Q: What does DD-RSH-CAM give for an Ag-for-Nb substitution in ferroelectric lithium metaniobate (space group R3c, #161)?
A: The closest silver–oxygen distance, charge state +6 is 1.90 Å, the silver displacement from the lattice site in the +6 charge state is 0.44 Å, the closest silver–oxygen distance, charge state +4 is 1.93 Å, the silver displacement from the lattice site in the +4 charge state is 0.40 Å, the closest silver–oxygen distance, charge state +3 is 1.93 Å and the silver displacement from the lattice site in the +3 charge state is 0.35 Å.

Task: estimate the DFT-r2SCAN result for an Ag-for-Ge substitution in quartz-type germanium(IV) oxide.
Answer: closest silver–oxygen distance, charge state +3 1.93 Å, silver displacement from the lattice site in the +3 charge state 1.90 Å, closest silver–oxygen distance, charge state +2 2.00 Å, silver displacement from the lattice site in the +2 charge state 1.82 Å, closest silver–oxygen distance, charge state 0 1.93 Å and silver displacement from the lattice site in the 0 charge state 0.55 Å

Task: estimate the DD-RSH-CAM result for an interstitial Ag atom in cubic dysprosium sesquioxide.
Answer: closest silver–oxygen distance, charge state +3 2.20 Å, closest silver–oxygen distance, charge state +2 2.19 Å and closest silver–oxygen distance, charge state +1 2.35 Å